Calculated properties

PET-MAD-S 1.6 (machine-learned potential) run on TiAgGa [#129] (remark: without LO-TO splitting) finished: ω_max(Γ) = 236 cm^-1
r2SCAN run on ordered In0.25Al0.75Sb [#160] (remark: without LO-TO splitting) finished: ω_max(Γ) = 326 cm^-1
PBEsol run on AgCuCdSiTe4 [I-4], -1% biaxial strain in the (110) plane (remark: without LO-TO splitting) finished: ω_max(Γ) = 346 cm^-1
PBEsol+U run on LiFeF6 [#149] (remark: without LO-TO splitting) finished: ω_max(Γ) = 669 cm^-1
SevenNet-0 (machine-learned potential) run on Zr2CuH2 [#139], cell parameters taken from Zr2PdH2 (remark: without LO-TO splitting) finished: ω_max(Γ) = 953 cm^-1
AM05 run on KInS2 [#156] (remark: without LO-TO splitting) finished: ω_max(Γ) = 284 cm^-1
PBEsol run on PbCdSn2Sb4 [#82] (remark: without LO-TO splitting) finished: ω_max(Γ) = 166 cm^-1
PET-MAD-S 1.6 (machine-learned potential) run on In3NAs2 [#156], +1% equibiaxial strain in (10-10) (remark: without LO-TO splitting) finished: ω_max(Γ) = 499 cm^-1